First-principles data

HSE06 predicts that the neutral O vacancy in InAl(BO3)2 (R-3) has a M_tot(with vacancy) − M_tot(pristine) of 0.00 μ_B.
r2SCAN gives the neutral O vacancy in RuSi2O6 (P42/mnm) a M_tot(with vacancy) − M_tot(pristine) of 0.06 μ_B.
r2SCAN predicts that a neutral Cu vacancy in LiTlCuInS4 (I-4) has a M_tot(with vacancy) − M_tot(pristine) of 0.00 μ_B.
r2SCAN gives the neutral N vacancy in Mn4TiN5 (I4/m) a M_tot(with vacancy) − M_tot(pristine) of 0.16 μ_B.
r2SCAN gives a neutral O vacancy in Pr4Ga2O9 (P21/c) (remark: 4f moments left out) a M_tot(with vacancy) − M_tot(pristine) of 0.00 μ_B.
r²SCAN+U gives a neutral O vacancy in MgAl2TiO6 (R3) a M_tot(with vacancy) − M_tot(pristine) of 2 μ_B.
r²SCAN+rVV10 predicts that the neutral Se vacancy in La3AsSe3 (R3c) has a M_tot(with vacancy) − M_tot(pristine) of 0.00 μ_B.
r2SCAN gives a neutral O vacancy in PbSm2ZrO7 (P4122) (remark: 4f moments left out) a M_tot(with vacancy) − M_tot(pristine) of 0.00 μ_B.